crystal; system; theory; remark; result
YTe/ZnTe(110); -; r2SCAN with HSE06 band edges; this method failed its lab check; "electron Schottky barrier 0.87 eV; hole Schottky barrier 1.09 eV"
MoP/Si(001); -; r2SCAN with HSE06 band edges; this method failed its lab check; "electron Schottky barrier 0.46 eV; hole Schottky barrier 0.66 eV"
F as an interstitial at the interface of Mo(110) on 4H-SiC(0001); 1.22×10¹⁴ per cm²; r2SCAN; "another sort of site lies lower; the cell has a built-in field; a lone dopant may differ; an idealized interface; this method failed its lab check on Si and Ge"; "Schottky barrier height for electrons 1.54 eV; hole Schottky barrier height 1.06 eV"
YNi on InAs(110); -; r2SCAN with HSE06 band edges; this method failed its lab check; "electron Schottky barrier -0.54 eV; hole Schottky barrier 0.79 eV"
Mg/BAs(001); -; r2SCAN with HSE06 band edges; "this method failed a lab check: a barrier's change between two contacts on one III–V crystal; this method failed a lab check: a barrier's change between two nitrides or other such compounds on Si or Ge"; "electron Schottky barrier 1.43 eV; hole Schottky barrier 0.33 eV"
rock-salt HoS(100)/orthorhombic SrBi2Ta2O9(100) interface; -; r2SCAN+rVV10 with HSE06 band edges; "this method failed a lab check: a barrier's change between two metals on one substrate; 4f levels left out"; "electron Schottky barrier 1.23 eV; hole Schottky barrier 2.51 eV"
Sc3Si5 on ZnSe(001); -; r2SCAN with HSE06 band edges; "this method failed a lab check: a barrier's change between two contacts on one III–V crystal; this method failed a lab check: a barrier's change between two nitrides or other such compounds on Si or Ge"; "electron Schottky barrier 0.49 eV; hole Schottky barrier 1.80 eV"
YCu2/Si(111); -; r2SCAN with HSE06 band edges; this method failed its lab check; "electron Schottky barrier 0.30 eV; hole Schottky barrier 0.81 eV"
monolayer SnS2 on Bi(01-12); -; r2SCAN+rVV10 with HSE06 band edges; this method failed a lab check: a barrier's change between two contacts, against spectra; "electron Schottky barrier 0.229 eV; hole Schottky barrier 2.234 eV"
YSi/Ge(111); -; r2SCAN with HSE06 band edges; -; "electron Schottky barrier 0.43 eV; hole Schottky barrier 0.22 eV"
amorphous B1O1.29N0.14 on 4H-SiC; -; r2SCAN with hybrid band edges; "a learned potential made the glass; this method failed a lab check: barrier for electrons"; conduction band offset (barrier for electrons) 3.35 eV
cubic Ir(100)/cubic InP(100) interface; -; r2SCAN+rVV10 with HSE06 band edges; this method failed a lab check: a barrier's change between two metals on one substrate; "electron Schottky barrier 0.85 eV; hole Schottky barrier 0.53 eV"